According to r²SCAN, tetragonal ScSbO4 (space group I4_1md, #109) has a degree of cancellation of the positive thermal expansivity contribution by negative-γ phonon modes at T = 300 K (r2SCAN meta-GGA) of 15 % and an orientationally averaged coefficient of linear thermal expansion αL at 300 K from fully quasiharmonic r²SCAN calculations of 3.8 ×10⁻⁶ K⁻¹.
According to HSE06+D3, orthorhombic GaLaSb2 (space group C222_1, #20) has a computed band gap Eg of 0.00 eV.
According to HSE06, monoclinic AlGaO3 (space group C2/m, #12) has a κph at 300 K along the most thermally conductive direction, from the BTE at the HSE06 level of 35.21 W/m-K.
According to r²SCAN, hexagonal MoTi3C4 (space group P6_3/mmc, #194) has a volumetric mass density of 5.91 g/cm3, a formation energy ΔEcp relative to the most competing phases of -1 meV/atom, a cohesive energy of 7.08 eV atom⁻¹ and a density of states at the Fermi energy of 0.06 per eV per atom.